compound; system; functional; base-10 logarithm of the forward reaction rate constant in s⁻¹ at 200 °C; base-10 logarithm of the forward reaction rate constant in s⁻¹ at 300 °C; base-10 logarithm of the forward reaction rate constant in s⁻¹ at 400 °C; log10 kb (s⁻¹ per site, unit coverages) at 300 °C
RuO₃* → RuO₂* + O* on Ru(0001) precovered with 7.9 CO/nm²; A = 1.02 nm²; harmonic transition-state theory on RPBE//rev-vdW-DF2; 13.0; 13.1; 13.1; 8.2